Computed values

r2SCAN+D3(BJ)-ATM gives a neutral Cu vacancy in PdCu2In [P4/mmm] (32-atom cell, from the pure elements) an energy of formation of 0.47 eV.